DFT results

crystal & space group & theory & formation energy [eV/atom] \\
\hline
MgZr$_3$O$_4$N$_2$ & P1 & r2SCAN meta-GGA & -2.81 \\
NaMn$_2$O$_3$ & P$\bar{3}$1m & r2SCAN+U & -1.91 \\
AgScIr2O6 & C2/m & r2SCAN meta-GGA & -1.33 \\
InMoO & P$\bar{3}$ & r2SCAN meta-GGA & -0.99 \\